monoclinic ordered In0.5GaAl0.5O3 [Cm] by r²SCAN (remark: doubtful: the cell and its end members may not have kept one structure) → enthalpy of mixing ΔH_mix from the Cm end members Ga3AlO6 and In3AlO6 -11.77 meV atom⁻¹